First-principles data

Task: estimate the r²SCAN+rVV10 result for the reaction Si-O + H2O → Si-OH + H-O of one molecule with one Si-O bond in densified a-SiO$_{2}$ (at one 1.62 Å bond picked for a low transition state, with the attacked Si bonded to 4 O, and the leaving O to 2 Si at an angle of 138° to the bond) (remark: this method missed its lab check on reaction energies; the glass is a bond-switching model).
Answer: free energy of reaction (each gas at 1 bar, 25 °C) -0.22 eV, free energy of reaction (each gas at 1 bar, 400 °C) 0.39 eV and free energy of reaction (each gas at 1 bar, 900 °C) 1.17 eV

Task: estimate the r2SCAN result for an O atom (bonded to 1 In, 1 Ga and 1 Zn; 3.05 Å from the defect) at an O vacancy holding one H (charge +1; as H on metal; the missing O was bonded to 1 In and 2 Zn; nearest metals Zn at 1.9 Å, In at 2.1 Å, Zn at 2.4 Å, Zn at 3.0 Å and Zn at 3.0 Å) in amorphous indium gallium zinc oxide with an atomic ratio of In:Ga:Zn = 1:3:6 (remark: such values missed their lab check; a learned potential made the glass).
Answer: quadrupole coupling C_Q of ¹⁷O 5.25 MHz and field-gradient asymmetry η 0.47

Q: What does rev-vdW-DF2 give for the step Mo(CH$_{2}$CHCH$_{2}$)* + H* ⟶ CH$_{3}$CHCH$_{2}$* + Mo* on the Mo(111) slab (remark: the saddle is only one stage's, and another may be higher; DFT didn't follow the whole path; the saddle is mainly another motion than the bond's breaking)?
A: The Mo-C distance in the transition state (breaking bond) is 2.44 Å, the C-H distance in the transition state (forming bond) is 1.10 Å, the magnitude of the transition state's imaginary frequency (rigid slab) is 103 cm-1, the net Bader charge on the adsorbate in the transition state is -0.35 e and the zero-point correction to the forward barrier is 0.09 eV.

Task: estimate the rev-vdW-DF2 result for cyclo[CH(SiH$_{3}$)CHCHCHCH]/C54-TiSi$_{2}$(111), Si-terminated (remark: this method missed its lab check on binding energies; some starts fell apart, so it may be short-lived).
Answer: harmonic free energy of adsorption at 10 Pa (200 °C) 0.62 eV, harmonic free energy of adsorption at 10 Pa (300 °C) 0.88 eV and harmonic free energy of adsorption at 10 Pa (400 °C) 1.13 eV